Simulation summary

CeIn₅(BO₃)₆ (P3̄, no. 147)
functional: DFT-r2SCAN
bulk modulus K: 165 GPa

Hf₅As₄ (P3̄m1, no. 164)
functional: DFT-r2SCAN
bulk modulus K: 128 GPa

CaRhGe₃ (Pm3̄n, no. 223)
functional: DFT-r2SCAN
bulk modulus K: 99 GPa

AgV₂O₆ (C2/c, no. 15)
functional: r2SCAN+U
bulk modulus K: 52 GPa

Sr₂₀Ag₁₇Au₁₆ (Cm, no. 8)
functional: r2SCAN+rVV10
bulk modulus K: 40 GPa

Ti4WGe3 (I4/mcm)
functional: DFT-r2SCAN
bulk modulus K: 165 GPa

cubic trimagnesium diphosphide
functional: DFT-r2SCAN
bulk modulus K: 62 GPa

Cu3O2(O2) (P-1)
functional: r2SCAN+U+rVV10
bulk modulus K: 128 GPa

Ni₇Si₂ (P3̄1m, no. 162)
functional: DFT-r2SCAN
bulk modulus K: 237 GPa

SbB₄As₃O₁₆ (I4̄, no. 82)
functional: DFT-r2SCAN
bulk modulus K: 53 GPa

Be5TiN4 (P63/mmc)
functional: DFT-r2SCAN
bulk modulus K: 228 GPa

La₄MgNi (F4̄3m, no. 216)
functional: DFT-r2SCAN
bulk modulus K: 39 GPa

Ga₂Ge₂O₇ (P2₁/c, no. 14)
functional: DFT-r2SCAN
bulk modulus K: 150 GPa

SrCoAl₂ (Cmcm, no. 63)
functional: DFT-r2SCAN
bulk modulus K: 55 GPa

Ni₉Al₆Si₁₀ (R3m, no. 160)
functional: DFT-r2SCAN
bulk modulus K: 163 GPa

Pb₄La₄Th₅O₂₀ (Cmcm, no. 63)
functional: DFT-r2SCAN
bulk modulus K: 49 GPa

Rb2HfF6 (P-3m1)
functional: DFT-r2SCAN
bulk modulus K: 28 GPa

PbCdI₄ (Pnma, no. 62)
functional: r2SCAN+rVV10
bulk modulus K: 12 GPa

TiPd₃ (P6₃/mmc, no. 194)
functional: DFT (LDA)
bulk modulus K: 226 GPa

ordered Hf₀.₇₅Zr₀.₂₅N (P6₃/mmc, no. 194)
functional: DFT-r2SCAN
bulk modulus K: 272 GPa

Ti₂TaAu₂N₂ (P6₃/mmc, no. 194)
functional: DFT-r2SCAN
bulk modulus K: 208 GPa

magnesium polonide (F4̄3m, no. 216)
functional: r2SCAN+rVV10
bulk modulus K: 33 GPa

LiBaAgSnS4 (I-4)
functional: DFT-r2SCAN
bulk modulus K: 43 GPa

Be₁₈Hf₁₈TiTe₁₈ (Pmm2, no. 25)
functional: r2SCAN+rVV10
bulk modulus K: 57 GPa